crystal  symmetry  case  method  remark  result  experimental value
CuPt-ordered Ga2PAs  -  -  DFT (PBEsol)  -  lowest zone-center optical phonon frequency (negative if imaginary) 65.63 cm⁻¹  -
InB2N2P  P3m1, No. 156  -  r²SCAN+D4  -  theoretical energy gap 0.00 eV  -
Mn2PI  R-3m  on the lattice of Mn2PBr  DFT (PBEsol)  -  near-Fermi-level density of states (DOS, window half-width ≈ 0.2 eV) 0.905 states/eV per atom; ⟨vF⟩ 2.245 10⁵ m/s; DOS spin polarization near EF -39.70 %; maximum local spin moment 2.268 μ_B  -
Zr4CoIr3Sb4  P-43m  -  MACE-MPA-0 (machine-learned potential)  without LO-TO splitting  maximum zone-center phonon frequency (no LO-TO splitting) 221 cm⁻¹  -
C15 Al2Sc  Fd-3m, No. 227  -  DFT (PBE)  -  formation energy from the elements -0.49 eV per atom  formation enthalpy = -141.6 kJ/mol (reaction calorimetry)
Ga4Sb3P  P-43m, No. 215  -  DFT (PBEsol)  -  lowest zone-center optical phonon frequency (negative if imaginary) 55.88 cm⁻¹  -
AuTe2I  Pmma, No. 51  (001) in-plane biaxial strain of +1.2%  DFT (PBE)  -  theoretical energy gap 0.00 eV  -
CaBaF2Cl2  R-3m, No. 166  at 1 gigapascals  DFT (PBE)  -  me* 0.98 m0  -